DFT results

4H-SnSe2 (space group P63mc) by r2SCAN+rVV10 and r2SCAN => strongest infrared line 148 cm-1, strongest infrared line's intensity 716 km/mol, total infrared intensity 766 km/mol, highest polar longitudinal frequency 259 cm-1
pseudowollastonite-type SrGeO$_3$ (space group #15) by r²SCAN => strongest infrared line 815 cm-1, strongest infrared line's intensity 524 km/mol, total infrared intensity 2495 km/mol, highest polar longitudinal frequency 893 cm-1
BaLaBS$_4$ (space group #11) by r²SCAN => strongest infrared line 146 cm-1, strongest infrared line's intensity 501 km/mol, total infrared intensity 2908 km/mol, highest polar longitudinal frequency 652 cm-1
ZrCl$_3$ (space group #12) by r2SCAN+rVV10 and r2SCAN => strongest infrared line 284 cm-1, strongest infrared line's intensity 296 km/mol, total infrared intensity 672 km/mol, highest polar longitudinal frequency 366 cm-1
AgCN (space group #160) by r2SCAN+rVV10 and r2SCAN => strongest infrared line 2211 cm-1, strongest infrared line's intensity 206 km/mol, total infrared intensity 314 km/mol, highest polar longitudinal frequency 2221 cm-1
MgInGaTe$_4$ (space group #82) by r2SCAN+rVV10 and r2SCAN => strongest infrared line 239 cm-1, strongest infrared line's intensity 425 km/mol, total infrared intensity 1288 km/mol, highest polar longitudinal frequency 267 cm-1
Pd(BF$_4$)F (space group #85) by r2SCAN and HSE06 => strongest infrared line 1016 cm-1, strongest infrared line's intensity 1947 km/mol, total infrared intensity 3184 km/mol, highest polar longitudinal frequency 1140 cm-1
KSCN (space group Pbcm) by r²SCAN => strongest infrared line 2074 cm-1, strongest infrared line's intensity 526 km/mol, total infrared intensity 1208 km/mol, highest polar longitudinal frequency 2099 cm-1